{"formula": "one H trapped in an O vacancy in amorphous InGaZnO4", "case": "charge +1, with H bonded to Ga at 1.63 Å, Zn at 1.84 Å, and 2.60 Å from the nearest O", "xc": "DFT (r2SCAN)", "remark": "a learned potential made the glass; this method's wavenumbers just missed their lab check", "highest harmonic wavenumber of H [cm-1]": 1618, "Bader charge of H [e]": -0.47}